Computed values

| Crystal | Symmetry | Case | Theory | Result |
|---|---|---|---|---|
| CsK2InBr4 | I4/mmm | - | DFT-LDA | shear modulus (VRH average) 9.06 GPa; isotropic Young's modulus in the Voigt–Reuss–Hill (VRH) scheme 24.05 GPa; elastic stiffness coefficient c11 55.56 GPa; elastic stiffness coefficient c12 6.22 GPa; elastic stiffness coefficient c13 7.11 GPa; elastic stiffness coefficient c33 57.65 GPa |
| Pd₁₃Si₂(010) surface | P-1, No. 2 | 12.0 Å thick | r2SCAN meta-GGA | mean density of states in a window of roughly ±0.2 eV centred on E_F 0.676 states/eV per atom |
| FeCo₄Al₃ | P4/mmm, No. 123 | - | DFT (PBEsol) | mean density of states in a window of roughly ±0.4 eV centred on E_F 0.504 states/eV per atom; degree of spin polarisation around E_F -5.80 %; largest local magnetic moment (spin contribution) 2.810 μB |
| MnFeGe | Pnma, No. 62 | - | HSE06 hybrid DFT | mean density of states in a window of roughly ±0.4 eV centred on E_F 0.283 states/eV per atom; degree of spin polarisation around E_F -3.31 %; largest local magnetic moment (spin contribution) 3.605 μB |